First-principles data

compound  symmetry  method  result
NbTa2VC2  Pm, No. 6  DFT (PBEsol)  ρ(300 K) 27.1 μΩ·cm
Sc2NiAl  P4/mmm, No. 123  AM05  mean density of states in a window of roughly ±0.2 eV centred on EF 0.607 states/eV per atom; mean Fermi speed 3.192 10⁵ m/s